formula; case; method; remark; result
an isolated pair of neutral He and Lu atoms; lowest electronic state found, relative to the separate atoms; scalar-relativistic CCSD(T); "not checked against measurements; less sure, as one determinant describes the pair poorly"; interaction energy (3 Å apart) 0.128 eV
an isolated pair of neutral Ti and Mn atoms; lowest electronic state found, relative to the separate atoms; scalar-relativistic MP2; not checked against measurements; "interaction energy (0.6 Å apart) 527.1 eV; interaction energy (0.7 Å apart) 277.4 eV; interaction energy (0.8 Å apart) 151.1 eV; interaction energy (0.9 Å apart) 83.97 eV"
pair of neutral Y and Re atoms in vacuum; lowest potential curve found, separated-atom asymptote set to zero; scalar-relativistic LDA; "not checked against measurements; lacks spin-orbit coupling, which matters here"; "interaction energy (1.8 Å apart) -0.934 eV; interaction energy (2 Å apart) -3.474 eV; interaction energy (2.2 Å apart) -4.275 eV"
pair of neutral O atoms in vacuum; lowest potential curve found, separated-atom asymptote set to zero; scalar-relativistic LDA; not checked against measurements; "interaction energy (0.3 Å apart) 681.9 eV; interaction energy (0.35 Å apart) 475.4 eV; interaction energy (0.4 Å apart) 331.3 eV; interaction energy (0.45 Å apart) 230.6 eV; interaction energy (0.5 Å apart) 160.6 eV; interaction energy (0.6 Å apart) 76.79 eV"
an isolated pair of neutral S and Tl atoms; lowest electronic state found, relative to the separate atoms; scalar-relativistic LDA; not checked against measurements; "interaction energy (0.3 Å apart) 7603.4 eV; interaction energy (0.35 Å apart) 5128.5 eV; interaction energy (0.4 Å apart) 3569.5 eV; interaction energy (0.45 Å apart) 2538.8 eV; interaction energy (0.5 Å apart) 1846.9 eV; interaction energy (0.6 Å apart) 1043.3 eV"
an isolated pair of neutral Si and Re atoms; lowest electronic state found, relative to the separate atoms; scalar-relativistic PBE0; not checked against measurements; "interaction energy (0.25 Å apart) 9796.3 eV; interaction energy (0.3 Å apart) 6237.1 eV; interaction energy (0.35 Å apart) 4177.8 eV; interaction energy (0.4 Å apart) 2906.5 eV; interaction energy (0.45 Å apart) 2067.0 eV; interaction energy (0.5 Å apart) 1489.5 eV"
pair of neutral Zn and W atoms in vacuum; lowest potential curve found, separated-atom asymptote set to zero; scalar-relativistic PBE0; not checked against measurements; "interaction energy (0.35 Å apart) 7792.3 eV; interaction energy (0.4 Å apart) 5254.3 eV; interaction energy (0.45 Å apart) 3674.4 eV; interaction energy (0.5 Å apart) 2638.3 eV; interaction energy (0.6 Å apart) 1405.8 eV; interaction energy (0.7 Å apart) 762.9 eV"
pair of neutral Fe atoms in vacuum; lowest potential curve found, separated-atom asymptote set to zero; scalar-relativistic ωB97M-V; not checked against measurements; "interaction energy (1.2 Å apart) 19.10 eV; interaction energy (1.3 Å apart) 11.61 eV; interaction energy (1.4 Å apart) 7.764 eV; interaction energy (1.5 Å apart) 5.185 eV; interaction energy (1.6 Å apart) 3.406 eV; interaction energy (1.8 Å apart) 1.390 eV"
pair of neutral Al and Mn atoms in vacuum; lowest potential curve found, separated-atom asymptote set to zero; scalar-relativistic CCSD(T); not checked against measurements; "interaction energy (2 Å apart) 1.254 eV; interaction energy (2.2 Å apart) 0.339 eV"
pair of neutral Y and Ag atoms in vacuum; lowest potential curve found, separated-atom asymptote set to zero; scalar-relativistic PBE0; not checked against measurements; "interaction energy (2.2 Å apart) 0.062 eV; interaction energy (2.4 Å apart) -0.939 eV"
pair of neutral Ru and Xe atoms in vacuum; lowest potential curve found, separated-atom asymptote set to zero; scalar-relativistic LDA; not checked against measurements; "interaction energy (0.8 Å apart) 654.6 eV; interaction energy (0.9 Å apart) 414.5 eV; interaction energy (1 Å apart) 268.4 eV; interaction energy (1.1 Å apart) 173.9 eV; interaction energy (1.2 Å apart) 113.5 eV; interaction energy (1.3 Å apart) 74.00 eV"
pair of neutral Xe and Tl atoms in vacuum; lowest potential curve found, separated-atom asymptote set to zero; scalar-relativistic r2SCAN; not checked against measurements; "interaction energy (0.4 Å apart) 9229.4 eV; interaction energy (0.45 Å apart) 6486.4 eV; interaction energy (0.5 Å apart) 4718.9 eV; interaction energy (0.6 Å apart) 2653.1 eV; interaction energy (0.7 Å apart) 1547.4 eV; interaction energy (0.8 Å apart) 948.6 eV"
pair of neutral O and Rb atoms in vacuum; lowest potential curve found, separated-atom asymptote set to zero; scalar-relativistic Hartree-Fock; not checked against measurements; "interaction energy (1.6 Å apart) 3.482 eV; interaction energy (1.8 Å apart) 0.827 eV; interaction energy (2 Å apart) -0.488 eV"
pair of neutral C and Xe atoms in vacuum; lowest potential curve found, separated-atom asymptote set to zero; scalar-relativistic Hartree-Fock; not checked against measurements; "interaction energy (0.15 Å apart) 10585.1 eV; interaction energy (0.2 Å apart) 6139.0 eV; interaction energy (0.25 Å apart) 3810.8 eV; interaction energy (0.3 Å apart) 2516.4 eV; interaction energy (0.35 Å apart) 1759.0 eV; interaction energy (0.4 Å apart) 1280.3 eV"
an isolated pair of neutral Ru and I atoms; lowest electronic state found, relative to the separate atoms; scalar-relativistic MP2; not checked against measurements; interaction energy (2.4 Å apart) -2.896 eV
pair of neutral Sc and Bi atoms in vacuum; lowest potential curve found, separated-atom asymptote set to zero; scalar-relativistic r2SCAN; not checked against measurements; "interaction energy (0.3 Å apart) 9838.5 eV; interaction energy (0.35 Å apart) 6607.3 eV; interaction energy (0.4 Å apart) 4545.3 eV; interaction energy (0.45 Å apart) 3224.0 eV; interaction energy (0.5 Å apart) 2357.5 eV; interaction energy (0.6 Å apart) 1330.5 eV"
an isolated pair of neutral S and Zr atoms; lowest electronic state found, relative to the separate atoms; scalar-relativistic ωB97M-V; not checked against measurements; "interaction energy (1.8 Å apart) -2.753 eV; interaction energy (2 Å apart) -5.094 eV"
an isolated pair of neutral Mg and Mo atoms; lowest electronic state found, relative to the separate atoms; scalar-relativistic MP2; not checked against measurements; "interaction energy (0.25 Å apart) 5798.0 eV; interaction energy (0.3 Å apart) 3775.4 eV; interaction energy (0.35 Å apart) 2592.9 eV; interaction energy (0.4 Å apart) 1861.9 eV; interaction energy (0.45 Å apart) 1370.8 eV; interaction energy (0.5 Å apart) 1007.4 eV"
pair of neutral Li and Zn atoms in vacuum; lowest potential curve found, separated-atom asymptote set to zero; scalar-relativistic PBE0; not checked against measurements; "interaction energy (0.7 Å apart) 72.43 eV; interaction energy (0.8 Å apart) 44.65 eV; interaction energy (0.9 Å apart) 28.67 eV; interaction energy (1 Å apart) 19.26 eV; interaction energy (1.1 Å apart) 13.47 eV; interaction energy (1.2 Å apart) 9.700 eV"
pair of neutral Rb and Re atoms in vacuum; lowest potential curve found, separated-atom asymptote set to zero; scalar-relativistic r2SCAN; "not checked against measurements; lacks spin-orbit coupling, which matters here"; "interaction energy (1.1 Å apart) 145.4 eV; interaction energy (1.2 Å apart) 94.04 eV; interaction energy (1.3 Å apart) 61.72 eV; interaction energy (1.4 Å apart) 40.98 eV; interaction energy (1.5 Å apart) 27.16 eV; interaction energy (1.6 Å apart) 17.99 eV"
pair of neutral He and Pd atoms in vacuum; lowest potential curve found, separated-atom asymptote set to zero; scalar-relativistic ωB97M-V; not checked against measurements; "interaction energy (1.3 Å apart) 3.090 eV; interaction energy (1.4 Å apart) 1.796 eV; interaction energy (1.5 Å apart) 1.033 eV; interaction energy (1.6 Å apart) 0.591 eV; interaction energy (1.8 Å apart) 0.194 eV; interaction energy (2 Å apart) 0.067 eV"
pair of neutral B and Pb atoms in vacuum; lowest potential curve found, separated-atom asymptote set to zero; scalar-relativistic MP2; "not checked against measurements; lacks spin-orbit coupling, which matters here"; "interaction energy (1.4 Å apart) 8.555 eV; interaction energy (1.5 Å apart) 4.619 eV; interaction energy (1.6 Å apart) 2.015 eV; interaction energy (1.8 Å apart) -0.713 eV; interaction energy (2 Å apart) -2.019 eV"
pair of neutral Ni and Re atoms in vacuum; lowest potential curve found, separated-atom asymptote set to zero; scalar-relativistic MP2; not checked against measurements; "interaction energy (0.35 Å apart) 7472.3 eV; interaction energy (0.9 Å apart) 236.9 eV"
pair of neutral H and Ti atoms in vacuum; lowest potential curve found, separated-atom asymptote set to zero; scalar-relativistic LDA; not checked against measurements; "interaction energy (1.2 Å apart) -0.319 eV; interaction energy (1.3 Å apart) -1.490 eV; interaction energy (1.4 Å apart) -2.246 eV"